{"compound": "adsorbate-free Si(001)-(2×1)", "system": "reaction SiH2Cl2(g) → SiHCl2* + H* (dissociative adsorption) at facing atoms of two dimer rows (bare Si and bare Si), surface cell area 2.36 nm²", "method": "transition-state theory on HSE06-D3(BJ)//r2SCAN+rVV10", "remark": "r2SCAN+rVV10 missed its lab check on barriers; a state with two lone dangling bonds may have a lower, spin-polarized form", "log₁₀ of the first-order rate constant for reaction from the adsorbed state, in s⁻¹, at 1000 °C": 11.8}
{"compound": "otherwise H-covered Si(001)-2×1", "system": "reaction SbH3(g) → SbH2* + H* (dissociative adsorption; SbH2 goes to the Ge atom and H to the Si atom) at the two atoms of one dimer (bare Si and bare Ge), 2.36 nm² cell", "method": "transition-state theory on rev-vdW-DF2//r2SCAN+rVV10", "remark": "r2SCAN+rVV10 missed its lab check on barriers", "log₁₀ of the first-order rate constant for reaction from the adsorbed state, in s⁻¹, at 800 °C": 10.8, "log₁₀ of the first-order rate constant for reaction from the adsorbed state, in s⁻¹, at 1000 °C": 11.0}
{"compound": "α-cristobalite SiO2(101) with 4.9 NH2/nm²", "system": "reaction N-H* + AlCl3 → N-AlCl2* + HCl (first ligand exchange), surface cell area 1.63 nm²", "method": "transition-state theory on ωB97M-V//r2SCAN+rVV10", "remark": "r2SCAN+rVV10 missed its lab check on barriers; a higher saddle may lie on the way; the products lie above the transition state; the surface is metastable, as it has a lower form", "log₁₀ of the first-order rate constant for reaction from the adsorbed state, in s⁻¹, at 100 °C": -3.4, "log₁₀ of the first-order rate constant for reaction from the adsorbed state, in s⁻¹, at 200 °C": -0.2, "log₁₀ of the first-order rate constant for reaction from the adsorbed state, in s⁻¹, at 300 °C": 1.9, "log₁₀ of the first-order rate constant for reaction from the adsorbed state, in s⁻¹, at 400 °C": 3.3}